First-principles data

Within ωB97M-V/SMD//B3LYP-D4, the HF-mediated splitting of the Ti–O bond in the Ti(OH)₃-OSi(OH)₃ cluster model of titanium silicate in aqueous media (3 additional explicit water molecules, 1 M etchant, pathway in which the metal first binds the incoming group) (remark: this method missed its lab check; includes the metal's uptake of water; the metal may hold too few waters; forms with a further bridge, which can be much lower, were left out) is found to have an electronic energy of the pre-reaction complex with respect to the separated reactants of -58.0 kJ/mol, an electronic energy of the first transition state (Ti–F bond formation with hydrogen transfer) with respect to the isolated reactants of -44.9 kJ/mol, an electronic energy of INT1 (scissile bond intact, new group other than water bound to the metal) relative to the isolated reactants of -110.2 kJ/mol, a second-step (H transfer) transition-state electronic energy relative to the reactants at infinite separation of -65.9 kJ/mol, an IM2 electronic energy vs. isolated reactants (non-water ligand added to metal, target bond unbroken) of -75.5 kJ/mol and a TS3 electronic energy (Ti-O bond breaks, vs. free reactants) of -67.0 kJ/mol.

Within ωB97M-V/SMD//B3LYP-D4, the Ga(OH)₂(H₂O)-OSi(OH)₃ + HF₂⁻ reaction in water (Ga–O bond breaking, Ga silicate cluster model) (3 additional explicit water molecules, 1 M etchant, pathway in which the metal first binds the incoming group) (remark: this method missed its lab check; includes the metal's uptake of water; the metal may hold too few waters; forms with a further bridge, which can be much lower, were left out) is found to have an electronic energy of the pre-reaction complex with respect to the separated reactants of -92.6 kJ/mol, an electronic energy of the first transition state (Ga–F bond formation with hydrogen transfer) with respect to the isolated reactants of -74.3 kJ/mol, an electronic energy of INT1 (scissile bond intact, new group other than water bound to the metal) relative to the isolated reactants of -118.7 kJ/mol, an electronic energy change from the separated reactants to the second transition state, in which a new Ga–F bond is formed of -84.4 kJ/mol, an IM2 electronic energy vs. isolated reactants (non-water ligand added to metal, target bond unbroken) of -129.5 kJ/mol and an electronic energy of TS3 (H transfer) relative to the separated reactants of -81.4 kJ/mol.

Within ωB97M-V/SMD//B3LYP-D4, Si-O bond breaking by OH⁻(aq) in SiO₂ modeled as a Si(OH)₃-OSi(OH)₃ cluster (associative pathway, 4 additional explicit waters, etchant concentration 1 mol/L) (remark: this method missed its lab check) is found to have an electronic energy of the pre-reaction complex with respect to the separated reactants of -117.9 kJ/mol, a ΔE_elec of TS1 (Si–O formation, 2 H transfers) vs. separated reactants of -61.4 kJ/mol, an adduct-intermediate electronic energy measured from the reactants at infinite separation of -98.9 kJ/mol, a second-step (Si–O bond scission) transition-state electronic energy relative to the reactants at infinite separation of -72.3 kJ/mol and an E_elec(PC) rel. to isolated reactants of -103.4 kJ/mol.

Within ωB97M-V/SMD//B3LYP-D4, the Y(OH)₂(H₂O)-OSi(OH)₃ + HF₂⁻ reaction in water (Y–O bond breaking, Y silicate cluster model) (3 additional explicit water molecules, 1 M etchant, pathway in which the metal first binds the incoming group) (remark: this method missed its lab check; includes the metal's uptake of water; the metal may hold too few waters; forms with a further bridge, which can be much lower, were left out) is found to have an electronic energy of the pre-reaction complex with respect to the separated reactants of -161.5 kJ/mol, an electronic energy of TS1 (Y–F bond formation) relative to the isolated reactants of -158.4 kJ/mol, an electronic energy of INT1 (scissile bond intact, new group other than water bound to the metal) relative to the isolated reactants of -182.9 kJ/mol, an electronic energy change from the separated reactants to the second transition state, in which a new Y–F bond is formed of -159.2 kJ/mol, an IM2 electronic energy vs. isolated reactants (non-water ligand added to metal, target bond unbroken) of -200.2 kJ/mol and a TS3 electronic energy relative to the sum of the isolated reactant energies (2-fold H transfer) of -155.8 kJ/mol.

Within ωB97M-V/SMD//B3LYP-D4, the splitting of the silicon model compound Si(OH)₃-SiH₃ at the Si-Si bond by the H₂F₃⁻ anion in water (associative pathway, 3 additional explicit waters, etchant concentration 1 mol/L) (remark: this method missed its lab check) is found to have an electronic energy of the pre-reaction complex with respect to the separated reactants of -58.4 kJ/mol, an electronic energy of TS1 (Si–F bond formation) relative to the isolated reactants of -16.2 kJ/mol, an adduct-intermediate electronic energy measured from the reactants at infinite separation of -37.3 kJ/mol, an electronic energy of the second transition state relative to the separated reactants (Si-Si breaks and 4 H transfers) of -7.4 kJ/mol and an E_elec(PC) rel. to isolated reactants of -185.4 kJ/mol.

Si-H scission by HF₂⁻ (aq., Si(GeH₃)₂(SiH₃)-H cluster for SiGe) (associative pathway, 3 additional explicit waters, etchant concentration 1 mol/L) was studied in ωB97M-V/SMD//B3LYP-D4 (remark: this method missed its lab check), where its electronic energy of the pre-reaction complex with respect to the separated reactants equals -23.4 kJ/mol, its ΔE_elec of TS1 (Si–F formation, 2 H transfers) vs. separated reactants equals 9.9 kJ/mol, its adduct-intermediate electronic energy measured from the reactants at infinite separation equals 2.6 kJ/mol, its electronic energy at the second saddle point (breaking Si···H bond, transfer of H) with the separated reactants taken as zero equals 32.6 kJ/mol and its E_elec(PC) rel. to isolated reactants equals -74.3 kJ/mol.

Within ωB97M-V/SMD//B3LYP-D4, the aqueous cleavage of the Si-B bond of SiH2(OH)-BH3⁻ (a cluster model of boron-doped silicon) by F⁻ (3 further explicit waters, etchant at 1 mol/L, direct path with no adduct) (remark: this method missed its lab check; continuum solvation is poor at so high a charge) is found to have an electronic energy of the pre-reaction complex with respect to the separated reactants of -37.8 kJ/mol, an electronic energy of the first transition state relative to the separated reactants (H transfer) of 94.3 kJ/mol, an electronic energy of the intermediate relative to the separated reactants (with the bond whole) of 8.4 kJ/mol, an electronic energy of the second transition state relative to the separated reactants (Si-F forms and Si-B breaks) of 20.1 kJ/mol and an E_elec(PC) rel. to isolated reactants of -119.1 kJ/mol.

Within ωB97M-V/SMD//B3LYP-D4, Ga-O bond breaking by HF₂⁻(aq) in Ga₂O₃ modeled as a GaF₂(H₂O)-OGa(OH)₂(H₂O) cluster (3 additional explicit water molecules, 1 M etchant, pathway in which the metal first binds the incoming group) (remark: this method missed its lab check; includes the metal's uptake of water; the metal may hold too few waters; forms with a further bridge, which can be much lower, were left out) is found to have an electronic energy of the pre-reaction complex with respect to the separated reactants of -85.9 kJ/mol, an electronic energy of the first transition state (Ga–F bond formation with hydrogen transfer) with respect to the isolated reactants of -78.1 kJ/mol, an electronic energy of INT1 (scissile bond intact, new group other than water bound to the metal) relative to the isolated reactants of -129.4 kJ/mol, an electronic energy change from the separated reactants to the second transition state, in which a new Ga–F bond is formed of -101.9 kJ/mol, an IM2 electronic energy vs. isolated reactants (non-water ligand added to metal, target bond unbroken) of -149.7 kJ/mol and a TS3 electronic energy (Ga-O bond breaks, vs. free reactants) of -109.1 kJ/mol.

F⁻-induced Si–O bond scission in the SiO₂ model cluster Si(OH)₃-OSiH₃ in water (associative pathway, 6 additional explicit waters, etchant concentration 1 mol/L) was studied in ωB97M-V/SMD//B3LYP-D4 (remark: this method missed its lab check), where its electronic energy of the pre-reaction complex with respect to the separated reactants equals -64.3 kJ/mol, its electronic energy of TS1 (Si–F bond formation) relative to the isolated reactants equals -38.9 kJ/mol, its adduct-intermediate electronic energy measured from the reactants at infinite separation equals -66.5 kJ/mol, its second-step (Si–O bond scission) transition-state electronic energy relative to the reactants at infinite separation equals -18.7 kJ/mol and its E_elec(PC) rel. to isolated reactants equals -46.4 kJ/mol.

Within ωB97M-V/SMD//B3LYP-D4, the aqueous cleavage of the Si-O bond of Si(OH)3-OB(OH)3⁻ (a cluster model of borosilicate glass) by HF with H3O⁺ (associative route in 1 M pre-associated etchant with 3 extra explicit solvent waters) (remark: this method missed its lab check) is found to have an electronic energy of the pre-reaction complex with respect to the separated reactants of -113.6 kJ/mol, an electronic energy of TS1 (Si–F bond formation) relative to the isolated reactants of -70.1 kJ/mol, an electronic energy of the first intermediate (adduct) relative to the separated reactants of -82.4 kJ/mol, a second-step (H transfer) transition-state electronic energy relative to the reactants at infinite separation of -83.2 kJ/mol, an electronic energy of the second intermediate (adduct) relative to the isolated reactants of -99.9 kJ/mol and an electronic energy of TS3 (H transfer) relative to the separated reactants of -81.7 kJ/mol.

the aqueous cleavage of the Si-Si bond of Si(AsH2)(SiH3)(OH)-SiH3 (a cluster model of silicon with arsenic) by F⁻ (associative pathway, 3 additional explicit waters, etchant concentration 1 mol/L) was studied in ωB97M-V/SMD//B3LYP-D4 (remark: this method missed its lab check), where its electronic energy of the pre-reaction complex with respect to the separated reactants equals -48.8 kJ/mol, its electronic energy of TS1 (Si–F bond formation) relative to the isolated reactants equals -34.5 kJ/mol, its adduct-intermediate electronic energy measured from the reactants at infinite separation equals -47.7 kJ/mol, its electronic energy of the second transition state relative to the separated reactants (Si-Si breaks and H transfer) equals 3.0 kJ/mol and its E_elec(PC) rel. to isolated reactants equals -122.4 kJ/mol.

Si-Si bond cleavage in SiH(SiH₃)₂-SiH₃ (a cluster model of silicon) by H₃PO₄ in aqueous solution (reactants plus 3 explicit H2O, etchant conc. 1 M, direct non-adduct route) was studied in ωB97M-V/SMD//B3LYP-D4 (remark: this method missed its lab check), where its electronic energy of the pre-reaction complex with respect to the separated reactants equals -28.8 kJ/mol, its electronic energy of the transition state relative to the separated reactants (Si-O forms, Si-Si breaks and 2 H transfers) equals 88.4 kJ/mol and its E_elec(PC) rel. to isolated reactants equals -84.2 kJ/mol.

ethylenediamine-assisted hydrolysis of the Si–O bond in Si(OH)₂F-OSiH₃ (SiO₂ cluster model) in aqueous solution (associative pathway, 3 additional explicit waters, etchant concentration 1 mol/L) was studied in ωB97M-V/SMD//B3LYP-D4 (remark: this method missed its lab check), where its electronic energy of the pre-reaction complex with respect to the separated reactants equals -75.6 kJ/mol, its ΔE_elec of TS1 (Si–O formation, 2 H transfers) vs. separated reactants equals -32.9 kJ/mol, its adduct-intermediate electronic energy measured from the reactants at infinite separation equals -83.5 kJ/mol, its second-step (Si–O bond scission) transition-state electronic energy relative to the reactants at infinite separation equals -51.8 kJ/mol and its E_elec(PC) rel. to isolated reactants equals -71.3 kJ/mol.

Within ωB97M-V/SMD//B3LYP-D4, the aqueous cleavage of the Si-O bond of SiF3-OB(OH)3⁻ (a cluster model of borosilicate glass) by OH⁻ (3 further explicit waters, etchant at 1 mol/L, associative path) (remark: this method missed its lab check; continuum solvation is poor at so high a charge) is found to have an electronic energy of the pre-reaction complex with respect to the separated reactants of -37.8 kJ/mol, an electronic energy of the first transition state (Si–O bond formation with hydrogen transfer) with respect to the isolated reactants of -32.0 kJ/mol, an electronic energy of the first intermediate (adduct) relative to the separated reactants of -133.9 kJ/mol, an electronic energy change from the separated reactants to the second transition state, in which a new Si–O bond is formed of -89.1 kJ/mol, an electronic energy of the second intermediate (adduct) relative to the isolated reactants of -94.7 kJ/mol and a TS3 electronic energy relative to the sum of the isolated reactant energies (2-fold H transfer) of -65.8 kJ/mol.

Within ωB97M-V/SMD//B3LYP-D4, Ga–O bond cleavage by F⁻ in the gallium silicate cluster model Ga(OH)₂(H₂O)-OSi(OH)₃ in aqueous solution (3 additional explicit water molecules, 1 M etchant, pathway in which the metal first binds the incoming group) (remark: this method missed its lab check; includes the metal's uptake of water; the metal may hold too few waters; forms with a further bridge, which can be much lower, were left out) is found to have an electronic energy of the pre-reaction complex with respect to the separated reactants of -98.1 kJ/mol, an electronic energy of TS1 (Ga–F bond formation) relative to the isolated reactants of -75.8 kJ/mol, an electronic energy of INT1 (scissile bond intact, new group other than water bound to the metal) relative to the isolated reactants of -117.1 kJ/mol, an electronic energy of the second saddle point (2 H transferred) relative to the separated-reactant asymptote of -59.5 kJ/mol, an IM2 electronic energy vs. isolated reactants (non-water ligand added to metal, target bond unbroken) of -88.5 kJ/mol and a TS3 electronic energy (Ga-O bond breaks, vs. free reactants) of -82.6 kJ/mol.

HBr-induced splitting of Ga(OH)₂(H₂O)-PH₂ (GaP model cluster) at its Ga–P bond under aqueous conditions (pathway with the new ligand coordinating to the metal first, 3 additional explicit waters, preformed etchant complex at 1 mol/L) was studied in ωB97M-V/SMD//B3LYP-D4 (remark: this method missed its lab check; includes the metal's uptake of water; the metal may hold too few waters), where its electronic energy of the pre-reaction complex with respect to the separated reactants equals -95.3 kJ/mol, its electronic energy of TS1 (Ga–Br bond formation) relative to the isolated reactants equals -81.9 kJ/mol, its electronic energy of INT1 (scissile bond intact, new group other than water bound to the metal) relative to the isolated reactants equals -107.9 kJ/mol, its electronic energy of the second saddle point (3 H transferred) relative to the separated-reactant asymptote equals -29.7 kJ/mol, its IM2 electronic energy vs. isolated reactants (non-water ligand added to metal, target bond unbroken) equals -83.7 kJ/mol and its TS3 electronic energy (Ga-P bond breaks, vs. free reactants) equals -85.0 kJ/mol.